crystal  symmetry  case  method  remark  result
YSc2In3Se6  No. 12  zirconium substituting for yttrium (Zr_Y)  r²SCAN+rVV10 with HSE06 band edges  -  zero-phonon energy for electron capture at a centre of charge +1 0.47 eV; structural relaxation energy after a defect of charge +1 captures an electron 0.14 eV; peak photon energy emitted if electron capture by the +1 charge state is radiative 0.33 eV; PL FWHM (300 K, electron capture, initial charge +1) 0.20 eV
alpha-BaZn2As2  -  interstitial arsenic (As_i)  r²SCAN with HSE06 band edges  -  0–0 transition energy for hole capture starting from charge state 0 0.48 eV; reorganisation energy λ for hole capture by a centre of charge 0 0.37 eV
double perovskite Ba2MgWO6  No. 225  barium vacancy (V_Ba)  r²SCAN with HSE06 band edges  further charges may be stable  zero-phonon energy for electron capture at a centre of charge -1 3.25 eV; structural relaxation energy after a defect of charge -1 captures an electron 1.18 eV; mean phonon energy Eph for capture of an electron by the -1 charge state 49 meV; lower bound on the Huang–Rhys factor S for electron capture in charge state -1 23.8; classical barrier for nonradiative electron capture in the -1 charge state 0.91 eV; peak photon energy emitted if electron capture by the -1 charge state is radiative 2.07 eV
orthorhombic GaCuSeS  I212121  praseodymium substitutional on copper  r²SCAN with HSE06 band edges  further charges may be stable  0–0 transition energy for hole capture starting from charge state 0 1.26 eV; reorganisation energy λ for hole capture by a centre of charge 0 0.55 eV; avg. phonon energy (h⁺ capture at q = 0) 18 meV; classical barrier for nonradiative hole capture in charge state 0 0.23 eV; luminescence band maximum for radiative capture of a hole by the defect with charge 0 0.71 eV; spectral width of the emission at T = 300 K (h⁺ capture, initial q = 0) 0.40 eV
Ba3P6O6N8  No. 147  carbon substituting for oxygen (C_O)  r²SCAN with HSE06 band edges  further charges may be stable  zero-phonon energy for electron capture at a centre of charge 0 3.27 eV; structural relaxation energy after a defect of charge 0 captures an electron 0.90 eV; mean phonon energy Eph for capture of an electron by the 0 charge state 78 meV; lower bound on the Huang–Rhys factor S for electron capture in charge state 0 11.5; classical barrier for nonradiative electron capture in the 0 charge state 1.58 eV; peak photon energy emitted if electron capture by the 0 charge state is radiative 2.38 eV
tetragonal SnMgCu2Te4  I-4  neodymium substitutional on copper, site 2c at 0 0.5 0.25  r²SCAN+rVV10 with HSE06 band edges  further charges may be stable  0–0 transition energy for hole capture starting from charge state +1 0.36 eV; reorganisation energy λ for hole capture by a centre of charge +1 0.23 eV; avg. phonon energy (h⁺ capture at q = +1) 10 meV; lower-bound Huang-Rhys factor for capture of a hole by the defect with charge +1 23.6; classical barrier for nonradiative hole capture in charge state +1 0.02 eV
C9H5CrNO4  No. 14  nitrogen vacancy (V_N)  r²SCAN+rVV10 with HSE06 band edges  -  0–0 transition energy for hole capture starting from charge state -1 1.56 eV; reorganisation energy λ for hole capture by a centre of charge -1 0.46 eV; avg. phonon energy (h⁺ capture at q = -1) 115 meV; classical barrier for nonradiative hole capture in charge state -1 0.66 eV; luminescence band maximum for radiative capture of a hole by the defect with charge -1 1.10 eV; spectral width of the emission at T = 300 K (h⁺ capture, initial q = -1) 0.55 eV
BaGa(BO3)F2  P63/m  O on F's site  r²SCAN with HSE06 band edges  -  zero-phonon energy for electron capture at a centre of charge 0 4.52 eV; structural relaxation energy after a defect of charge 0 captures an electron 1.57 eV; mean phonon energy Eph for capture of an electron by the 0 charge state 52 meV; lower bound on the Huang–Rhys factor S for electron capture in charge state 0 30.3; classical barrier for nonradiative electron capture in the 0 charge state 1.38 eV; peak photon energy emitted if electron capture by the 0 charge state is radiative 2.95 eV
MoS2  No. 194  nickel substituting for molybdenum (Ni_Mo)  r²SCAN+rVV10 with HSE06 band edges  The perfect crystal gains by a distortion that a defect or a carrier set off in another calculation, so it is probably unstable at 0 K, and these numbers are for the undistorted form  0–0 transition energy for hole capture starting from charge state -1 0.95 eV; reorganisation energy λ for hole capture by a centre of charge -1 0.07 eV; luminescence band maximum for radiative capture of a hole by the defect with charge -1 0.88 eV; spectral width of the emission at T = 300 K (h⁺ capture, initial q = -1) 0.14 eV
MoSeS  No. 164  sulfur vacancy (V_S)  r²SCAN+rVV10 with HSE06 band edges  -  0–0 transition energy for hole capture starting from charge state -1 0.95 eV; reorganisation energy λ for hole capture by a centre of charge -1 0.07 eV; luminescence band maximum for radiative capture of a hole by the defect with charge -1 0.88 eV; spectral width of the emission at T = 300 K (h⁺ capture, initial q = -1) 0.14 eV
zincblende InP  No. 216  boron substituting for phosphorus (B_P)  DD-RSH-CAM  further charges may be stable  0–0 transition energy for hole capture starting from charge state -2 0.85 eV; reorganisation energy λ for hole capture by a centre of charge -2 0.19 eV; avg. phonon energy (h⁺ capture at q = -2) 31 meV; lower-bound Huang-Rhys factor for capture of a hole by the defect with charge -2 6.3; classical barrier for nonradiative hole capture in charge state -2 0.56 eV; luminescence band maximum for radiative capture of a hole by the defect with charge -2 0.66 eV
pseudocubic Si3P4  No. 215  niobium substituting for silicon (Nb_Si)  r²SCAN with HSE06 band edges  -  zero-phonon energy for electron capture at a centre of charge +1 0.83 eV; structural relaxation energy after a defect of charge +1 captures an electron 0.43 eV; mean phonon energy Eph for capture of an electron by the +1 charge state 20 meV; lower bound on the Huang–Rhys factor S for electron capture in charge state +1 21.8; classical barrier for nonradiative electron capture in the +1 charge state 0.09 eV; peak photon energy emitted if electron capture by the +1 charge state is radiative 0.40 eV
CaAl2O4  No. 11  magnesium substituting for aluminum (Mg_Al), reduced coordinates (0.35, 0.25, 0.87), position 2e  r²SCAN with HSE06 band edges  further charges may be stable  zero-phonon energy for electron capture at a centre of charge 0 5.38 eV; structural relaxation energy after a defect of charge 0 captures an electron 1.39 eV; mean phonon energy Eph for capture of an electron by the 0 charge state 76 meV; lower bound on the Huang–Rhys factor S for electron capture in charge state 0 18.2; classical barrier for nonradiative electron capture in the 0 charge state 2.87 eV; peak photon energy emitted if electron capture by the 0 charge state is radiative 3.99 eV
PrBO3  Pnma  B vacancy  r²SCAN with HSE06 band edges  -  zero-phonon energy for electron capture at a centre of charge -2 3.40 eV; structural relaxation energy after a defect of charge -2 captures an electron 1.27 eV; mean phonon energy Eph for capture of an electron by the -2 charge state 52 meV; lower bound on the Huang–Rhys factor S for electron capture in charge state -2 24.6; classical barrier for nonradiative electron capture in the -2 charge state 0.90 eV; peak photon energy emitted if electron capture by the -2 charge state is radiative 2.13 eV
monoclinic HfO2  -  silver substituting for hafnium (Ag_Hf)  DD-RSH-CAM  -  zero-phonon energy for electron capture at a centre of charge -2 3.50 eV; structural relaxation energy after a defect of charge -2 captures an electron 1.35 eV; mean phonon energy Eph for capture of an electron by the -2 charge state 65 meV; lower bound on the Huang–Rhys factor S for electron capture in charge state -2 20.6; classical barrier for nonradiative electron capture in the -2 charge state 0.86 eV; peak photon energy emitted if electron capture by the -2 charge state is radiative 2.16 eV
4H-SiC  -  potassium substituting for carbon (K_C), 2b position, fractional coordinates 1/3, 2/3, 0.44  HSE06 hybrid DFT  further charges may be stable  zero-phonon energy for electron capture at a centre of charge +2 1.59 eV; structural relaxation energy after a defect of charge +2 captures an electron 0.21 eV; mean phonon energy Eph for capture of an electron by the +2 charge state 85 meV; lower bound on the Huang–Rhys factor S for electron capture in charge state +2 2.5; classical barrier for nonradiative electron capture in the +2 charge state 2.27 eV; peak photon energy emitted if electron capture by the +2 charge state is radiative 1.38 eV